formula; system; theory; remark; P.E. w.r.t. the resting slab and a non-interacting projectile [eV]
bare Si(100), with buckled dimers (p(2×2)); one impact of a neutral 25 eV Ar atom, incident along the normal, on a line that passes 1.79 Å from Si at the top and 0.84 Å from Si 1.4 Å below the top, slab at 0 K, at the moment of the greatest force on the projectile; PBEsol on r²SCAN geometries; "not checked against measurements; one trajectory, not a mean"; 8.16
pristine W(100); one impact of a neutral 15 eV He atom, incident along the normal, on a line that passes 1.45 Å from W at the top and 1.35 Å from W 1.5 Å below the top, slab at 0 K, at the moment of the greatest force on the projectile; PBEsol on r²SCAN geometries; "not checked against measurements; one trajectory, not a mean"; 12.33
graphite(0001); one impact of a neutral 5 eV Ar atom, incident at 45° from the normal, on a line that passes 1.90 Å from C at the top and 0.92 Å from C at the top, slab at 0 K, at the moment of the greatest force on the projectile; PBEsol on r²SCAN geometries; "not checked against measurements; one trajectory, not a mean"; 1.58
pristine Pt(111); one impact of a neutral 4 eV Xe atom, incident at 45° from the normal, on a line that passes 1.31 Å from Pt at the top and 1.61 Å from Pt at the top, slab at 0 K, at the moment of the greatest force on the projectile; r²SCAN; "not checked against measurements; one trajectory, not a mean"; 1.50
pristine Cu(111); one impact of a neutral 25 eV Cl atom, incident along the normal, on a line that passes 0.71 Å from Cu at the top and 1.90 Å from Cu at the top, slab at 0 K, at the moment of the greatest force on the projectile; r²SCAN; "not checked against measurements; one trajectory, not a mean"; 10.86